crystal  symmetry  case  theory  remark  result
PtAsS  P213  -  LAK  -  near-Fermi-level density of states (DOS, window half-width ≈ 0.4 eV) 0.455 states/eV per atom
PdCo2Fe2Ni2  No. 6  Pm order with 46% unlike pairs  HSE06 hybrid DFT  -  near-Fermi-level density of states (DOS, window half-width ≈ 0.4 eV) 0.358 states/eV per atom; spin polarisation near the Fermi level -41.41 %; maximum site-projected spin moment 3.248 μB
In3B3N4As2  Amm2  -  SCAN+rVV10  doubtful  near-Fermi-level density of states (DOS, window half-width ≈ 0.4 eV) 0.176 states/eV per atom
Sn3Cu2AuPd6  No. 47  -1.5% biaxial strain in the (010) plane  BEEF-vdW  -  near-Fermi-level density of states (DOS, window half-width ≈ 0.4 eV) 0.476 states/eV per atom; energy relative to the unstrained structure 2.991 meV per atom; half-trace of the in-plane stress tensor (compression negative) -1.754 GPa